Si, Pt_Si-Ge_Si associate, net spin 0 μB at charge +2 and 1 μB at charge +1; HSE06 + one-dimensional multiphonon theory (remark: the pair isn't bound at some charges; such values missed their lab check badly, and real capture can be far faster); hole capture cross-section σ_p at 300 K via direct multiphonon emission, defect charge q = +1 before capture 2.7e-16 cm²; hole capture cross-section σ_p at 150 K via direct multiphonon emission, defect charge q = +1 before capture 1.3e-16 cm²; hole capture cross-section σ_p at 450 K via direct multiphonon emission, defect charge q = +1 before capture 3.3e-16 cm²; nonradiative hole capture coefficient at 300 K, direct multiphonon emission, for a centre initially in charge state +1 4.1e-09 cm³/s; E_a of the hole-capture cross-section σ_p(T) around 300 K (initial charge state q = +1) 0.02 eV
wurtzite GaN [P63mc], Sn on Ga's site next to interstitial H, net spin 0 μB at charge +2 and 1 μB at charge +1, in a metastable form at charge +2; HISS (remark: one charge is never the lowest (negative U); the pair isn't bound at some charges; one vibration describes it poorly; from an extrapolated curve; such barriers missed their lab check, and real ones can be far lower); classical e⁻ capture barrier (CCD curve crossing, q_initial = +2) 0.15 eV; activation barrier for capture of an electron at charge +2, Marcus model 0.03 eV; Marcus-theory energy barrier to hole capture, initial charge +1 0.18 eV
a free-standing (011) film of 16 cation layers cut from polar orthorhombic (Pca21) Hf0.5Zr0.5O2, polar axis c, Hf and Zr in alternate planes, bare; r2SCAN+rVV10 (remark: not checked against measurements; it may have no barrier to the lower form; only metastable); ECoN in cation layer 1 (numbered from the positive face of the polarization) 5.3; ECoN in cation layer 2 (numbered from the positive face of the polarization) 6.7; ECoN in cation layer 3 (numbered from the positive face of the polarization) 6.2; ECoN in cation layer 4 (numbered from the positive face of the polarization) 6.5; ECoN in cation layer 5 (numbered from the positive face of the polarization) 6.4; ECoN in cation layer 6 (numbered from the positive face of the polarization) 6.5
otherwise H-covered 2×1 surface of 3C-SiC(001), reaction Br* + H* → HBr(g) (recombinative desorption) at the two atoms of one dimer (Si-Br and Si-H), 1.52 nm² cell; r2SCAN+rVV10 (remark: this method missed its lab check on barriers; no saddle was found); energy barrier 3.98 eV
Al₂O₃(11̄02) (α phase, clean surface), etch step *Al + *OH + HF(g) → *Al-F + H2O(g) (HF turning OH into H2O; once the site has reacted with 1 HF), 1.22 nm² cell; r2SCAN+rVV10; Al-F distance at the transition state (a bond that the reaction forms) 1.84 Å; O-H distance at the transition state (a bond that the reaction forms) 1.32 Å; fluorine–hydrogen separation in the transition state for the bond that breaks 1.08 Å; O-Al distance at the transition state (a bond that the reaction breaks, shortest of 3) 1.85 Å; O-Al distance at the transition state (a bond that the reaction breaks, longest of 3) 2.68 Å; lower bound on the wavenumber of the unstable (imaginary) mode at the TS 305 cm⁻¹
H₂* → 2H* step on Rh(211) precovered with hexafluoroacetylacetonate (hfac) at 2.2 per nm², 1.78 nm² cell, hfac: hexafluoroacetylacetonate; r2SCAN+rVV10//rev-vdW-DF2 (remark: the same calculation in rev-vdW-DF2 missed its lab check on clean surfaces' barriers; it may split as it lands; the search may have missed a lower arrangement of the layer; the slab's lower magnetic state isn't used); E_a from the adsorbed reactant 0.01 eV
cubic Al1 Sc1 [Pm3̄m], unsupported nanowire of diameter 0.58 nm with its axis along [111], made, 8 atoms per repeat, as Al4Sc4; r2SCAN (remark: partly reconstructed from the ideal cut; magnetic here, unlike the bulk, perhaps spuriously); N(E_F) 0.417 states/(eV atom)
polar orthorhombic (Pca21) HfO2 with La on 6.25% of the cation sites and compensating vacancies on 1.56% of the O sites, with the dopants filling adjacent cation planes in turn, normal to the polar phase's b axis, stress-free, Hf30La2O63 cell, uniform polarization reversal through the tetragonal structure; PBEsol (remark: not checked against measurements; the tetragonal structure is distorted); switching barrier E_b 68.1 meV per formula unit; energy difference between the reversed and initial states at fixed dopant positions 23.2 meV per formula unit; half the switched polarization along c 48.6 μC cm⁻²
amorphous In-Ga-Zn oxide (In:Ga:Zn = 1:4:1), O atom (neighbours Ga at 1.81 Å (which has 4 O), Ga at 1.92 Å (6 O), Ga at 1.94 Å (5 O)), defect-free, quenched sample 4, 1 eV broadening, energy scale calibrated to ZnO's measured peak; r2SCAN with half a core hole (remark: such values missed their lab check; a learned potential made the glass); O K-edge XANES onset energy at σ = 0.25 Mb 533.18 eV; intensity-weighted mean energy of the O K-edge absorption (528–548 eV) 539.47 eV; position of the 1st of 3 absorption peaks at the O K edge 535.2 eV; energy position of oxygen K-edge XANES peak 2 of 3 537.6 eV; O K-edge XANES peak position (peak 3 of 3) 541.7 eV
amorphous SiO₂ slab with an areal density of 4.1 OH per nm², etch step (*O)2SiF2 + HF(g) → (*O)SiF3 + *OH (HF breaking the Si-O back bond, with a neighbouring group of the surface as the proton's relay), at a site where one Si atom starts bonded to F at 1.58, F at 1.58, O at 1.59, O at 1.61 Å, 1.45 nm² cell; ωB97M-V//r2SCAN+rVV10 with a CCSD(T) cluster correction (remark: r2SCAN+rVV10 missed its lab check on barriers; one patch of a glass that a learned potential made; one site of one small amorphous model; the surface is metastable, as it has a lower form); E_a,rev 2.43 eV
cubic Al3 Sc1 [Pm3̄m], randomly distributed substitutional Ir on Al sites, 2.9 per 100 lattice sites, or 4% of the Al sites; PBEsol; RMS atomic displacement from lattice sites 0.06 Å; maximum principal strain across cells, referenced to the volume-matched perfect crystal, with an uncertainty of up to 2 percentage points 0.4 %
transition state of the gas-phase abstraction Cu(P(CH3)3)(acac) + H → Cu(P(CH2)(CH3)2)(acac) + H2, doublet path; acac: acetylacetonate; ωB97X-D3(BJ); r_C–H (breaking bond) 1.37 Å; order of the breaking carbon-hydrogen bond from Mayer analysis 0.45; forming-bond distance r(H–H) 0.95 Å; forming H···H Mayer bond order 0.52
oxidation of SiF₃-H at its Si-H bond by NH₃-containing aqueous H₂O₂, 3 further explicit waters, etchant at 1 mol/L, its parts already together, multistep oxidation; ωB97M-V/SMD//B3LYP-D4 (remark: this method missed its lab check; no saddle was found, so a constrained structure stands in for it); relative Gibbs energy of TS1 (Si-O bond forming and H transfer, 25 °C, separated reactants taken as zero) 32.4 kJ mol⁻¹
wurtzite AlN [P63mc], Pd on Al's site, net spin 1 μB at charge +2 and 2 μB at charge +1; DD-r2SCAN (remark: such barriers missed their lab check, and real ones can be far lower); classical barrier for hole capture at charge state +1 (configuration-coordinate diagram) 0.00 eV; Marcus-theory energy barrier to hole capture, initial charge +1 0.00 eV
indium zinc oxide (amorphous, 2 In per 1 Zn), O atom (neighbours In at 2.11 Å (which has 5 O), In at 2.17 Å (6 O), In at 2.26 Å (5 O), Zn at 2.27 Å (5 O)), defect-free, quenched sample 5, 1 eV broadening, energy scale calibrated to ZnO's measured peak; LAK with a full core hole on r2SCAN geometries (remark: such values missed their lab check; a learned potential made the glass); O K-edge XANES onset energy at σ = 0.25 Mb 531.12 eV; intensity-weighted mean energy of the O K-edge absorption (528–548 eV) 537.97 eV; position of the 1st of 2 absorption peaks at the O K edge 532.6 eV; energy position of oxygen K-edge XANES peak 2 of 2 538.6 eV
amorphous indium gallium zinc oxide with an atomic ratio of In:Ga:Zn = 1:1:2, O atom (bonded to 2 Ga and 2 Zn; 3.46 Å from the defect) at interstitial H (charge +1; as a hydroxyl; nearest metals Ga at 2.5 Å, Zn at 2.6 Å, Ga at 2.7 Å, In at 2.7 Å and In at 2.8 Å); LAK on r2SCAN geometries (remark: such values missed their lab check; a learned potential made the glass; includes a lasting rearrangement of the glass); ¹⁷O NMR quadrupolar coupling parameter C_Q 2.31 MHz